DFT results

Crystal  Theory  Remark  Longest Si-H bond length within the adsorbate [Å]  C-C bond length within the adsorbate [Å]
[CH3][N]1[SiH2]2[N]([CH3])[C]12[CH3] adsorbed on Ni/Si-terminated NiSi(010) (axes b < a < c)  rev-vdW-DF2  a bond is so stretched that an adsorbate may be little more than its pieces; some starts fell apart, so it may be short-lived  1.76  1.52